Computed values

According to hybrid DFT (HSE06), Y2NBi (P4/nmm) (sheared by +4.5% between the [100] and [001] axes) has an electronic DOS in a window of about ±0.2 eV centered on the Fermi energy of 0.035 states/eV per atom.

According to AM05, WP2 (Cmc21) (+3.6% shear strain between [100] and [001]) has an electronic DOS in a window of about ±0.2 eV centered on the Fermi energy of 0.181 states/eV per atom.

At the DFT-PBEsol level, Co4RuNi (P-6m2) shows an electronic DOS in a window of about ±0.2 eV centered on the Fermi energy of 0.995 states/eV per atom, a spin polarization P close to the Fermi level of -40.42 %, a max. atomic spin moment ms of 1.658 Bohr magnetons, a magnetocrystalline anisotropy energy E_MCA (positive favors an easy axis) of -0.029 meV atom⁻¹, a magnetocrystalline anisotropy energy per unit volume (positive values favor an easy axis) of -0.421 MJ/m³ and a M_orb for the most magnetic atomic species of 0.067 Bohr magnetons.

According to DFT (LDA), Sc2Ti3N4 (P-3m1) (in the Sc2Zr3N4 lattice) (remark: doubtful) has an electronic DOS in a window of about ±0.2 eV centered on the Fermi energy of 0.531 states/eV per atom.

According to DFT-PBEsol, Y3InN (Pm-3m) (remark: doubtful: two programs disagree under PBEsol) has an electronic DOS in a window of about ±0.2 eV centered on the Fermi energy of 0.378 states/eV per atom.

According to r2SCAN+SOC, C40 TiSi2 has an electronic DOS in a window of about ±0.2 eV centered on the Fermi energy of 0.368 states/eV per atom.

At the DFT (LDA) level, ordered PuSe0.25S0.75 (Pm-3m) (ε_biax = +2.4% in the (001) plane) shows an electronic DOS in a window of about ±0.2 eV centered on the Fermi energy of 3.389 states/eV per atom, a spin polarization P close to the Fermi level of 89.37 %, a max. atomic spin moment ms of 4.824 Bohr magnetons, a ΔE vs. the undeformed cell of 19.27 meV atom⁻¹ and an average in-plane stress (tensile positive) of 5.591 GPa.

According to r2SCAN+rVV10, ZrCu2Sb (P63/mmc) has an electronic DOS in a window of about ±0.2 eV centered on the Fermi energy of 0.537 states/eV per atom.

At the DFT (LDA) level, NbSn (R-3m) shows an electronic DOS in a window of about ±0.2 eV centered on the Fermi energy of 0.874 states/eV per atom and an average band velocity magnitude at EF of 4.598 10⁵ m/s.

At the BEEF-vdW level, Mo2Al2C (P63/mmc) (on the lattice of Mo2Ga2C) shows an electronic DOS in a window of about ±0.2 eV centered on the Fermi energy of 0.426 states/eV per atom.

At the hybrid DFT (HSE06) level, Fe2B3 (Cmcm) shows an electronic DOS in a window of about ±0.2 eV centered on the Fermi energy of 0.206 states/eV per atom, a spin polarization P close to the Fermi level of -38.53 % and a max. atomic spin moment ms of 3.384 Bohr magnetons.

According to DFT-PBEsol, Ba2AlP2 (Cmc21) (remark: doubtful) has an electronic DOS in a window of about ±0.2 eV centered on the Fermi energy of 0.351 states/eV per atom.